Computed values

hydroxylated m-HfO2(001) (7.6 μ-OH per nm²), band of the O-H stretch of hydrogen-bonded OH bonded to two Hf (the higher in wavenumber of 2 such; one mode per cell) at the reacting site before the step O-H* + O-HfCl3* → (O)2HfCl2* + HCl (earlier: HfCl4 binds at O-H and loses Cl as HCl; one surface proton had also moved), computational cell 1.1 nm² in area / rev-vdW-DF2 / mean length of the bonds involved in the stretch: 0.987 Å
low-cristobalite SiO2(101) (single-silanol coverage: 4.9 nm⁻²), band of the O-H stretch of OH bonded to Hf (the highest in wavenumber of 3 such; one mode per cell) at the reacting site after the step O-Hf(NEtMe)(OH)2* + H2O → O-Hf(OH)3* + HNEtMe (earlier: Hf(NEtMe)4 binds at O-H and loses NEtMe as HNEtMe, then H2O replaces the grafted group's NEtMe with OH, releasing HNEtMe (twice)), computational cell 1.6 nm² in area / DFT (PBEsol) (remark: the product may have lower forms) / mean length of the bonds involved in the stretch: 0.964 Å
otherwise H-passivated Si(001)-(2×1) surface, band of the Si-H stretch of SiH bonded to three Si (one mode per cell) at the reacting site after the step Ge2H6(g) → Ge2H5* + H* (at the two atoms of one dimer (bare Si and bare Si)), computational cell 2.4 nm² in area / rev-vdW-DF2 (remark: the product may have lower forms) / mean length of the bonds involved in the stretch: 1.506 Å
hydroxylated α-Al2O3(0001), with 15.3 bridging OH per nm², band of the Si-O stretch of O bonded to two Al and Si (mixed with the bend of OH bonded to two Al; skeletal bend at Si bonded to three C and O; one mode per cell) at the reacting site before the step O-SiMe3* + TiCl4 → O-TiCl3* + SiMe3Cl (earlier: SiMe3(NMe2) binds at O-H and loses NMe2 as HNMe2), 1.4 nm² cell / DFT (PBEsol) / mean length of the bonds involved in the stretch: 1.662 Å
β-Si3N4(0001) with surface densities of 6.0 nm⁻² for NH2 and 6.0 nm⁻² for NH, band of the Si-N stretch of NH2 bonded to Si (2 modes per cell) at the reacting site after the step N-H* + Si(nPr)(OMe)3 → N-Si(nPr)(OMe)2* + MeOH, computational cell 1.5 nm² in area / DFT (PBEsol) (remark: the product may have lower forms) / mean length of the bonds involved in the stretch: 1.730 Å
hydroxylated monoclinic ZrO2(001), with 7.5 bridging OH per nm², band of the antisymmetric C-H stretch of CH3 bonded to Si (6 modes per cell) at the reacting site after the step O-H* + SiMe3(NMe2) → O-SiMe3* + HNMe2, 1.1 nm² cell / rev-vdW-DF2 (remark: the product may have lower forms) / mean length of the bonds involved in the stretch: 1.103 Å
bare Ru(0001) surface, band of the antisymmetric Ru-C stretch of C bonded to two C and four Ru (mixed with the antisymmetric Ru-C stretch of CH bonded to two C and two Ru; one mode per cell) at the reacting site after the step RuCp2 → C10H9Ru* + H* (RuCp2 dissociates at a C-H bond of a ring), computational cell 1.0 nm² in area / rev-vdW-DF2 (remark: the product may have lower forms) / mean length of the bonds involved in the stretch: 2.215 Å
amorphous InGaZnO4 with 6.9 OH per nm², band of the Ga-O stretch of OH bonded to Ga (the lower in wavenumber of 2 such; one mode per cell) at the reacting site before the step O-H* + Si(OEt)4 → O-Si(OEt)3* + EtOH, 1.2 nm² cell / rev-vdW-DF2 (remark: one small patch, and a learned potential made the glass) / mean length of the bonds involved in the stretch: 1.840 Å